dried amorphous SiO2, with strained, exposed Si and 1.4 free OH per nm², reaction O-H* + Si2Cl6 → O-Si(SiCl3)Cl2* + HCl (first ligand exchange; SiCl3 = trichlorosilyl), in-plane supercell area of 1.45 nm²
functional: transition-state theory on r2SCAN+rVV10
remark: this method missed its lab check on barriers; one patch of a glass that a learned potential made
log10(r/s⁻¹) per free site from the gas at 1 Torr and 100 °C: -2.9
log10(r/s⁻¹) per free site from the gas at 1 Torr and 200 °C: -2.5
log10(r/s⁻¹) per free site from the gas at 1 Torr and 300 °C: -2.3
log10(r/s⁻¹) per free site from the gas at 1 Torr and 400 °C: -2.1